First-principles data

[r2SCAN meta-GGA] LaCuRhGe2 (I-4m2): formation energy from the elements = -0.71 eV/atom
[r2SCAN+rVV10] intermetallic RhSn (#198) (remark: doubtful: it includes the strain energy of another functional's geometry): formation energy from the elements = -0.52 eV/atom